Calculated properties

DFT-HSE06 gives the Te_Si-Se_Si complex in Si (in its lowest form at each charge) a change in defect formation energy at -1.5% volumetric strain under hydrostatic deformation, charge state +1, Fermi level at the VBM of 158 meV, a change in defect formation energy at +1.5% volumetric strain under hydrostatic deformation, charge state +1, Fermi level at the VBM of -157 meV, a formation energy shift for q = +1 at E_F = E_V under -2% in-plane biaxial strain on (001), energetically preferred orientation of 285 meV, a formation energy shift for q = +1 at E_F = E_V under +2% in-plane biaxial strain on (001), energetically preferred orientation of -172 meV, a change in defect formation energy at -1% strain under uniaxial stress along [110] for charge state +1, most favorable orientation, Fermi level at the VBM of 98 meV and a change in defect formation energy at +1% strain under uniaxial stress along [110] for charge state +1, most favorable orientation, Fermi level at the VBM of -54 meV.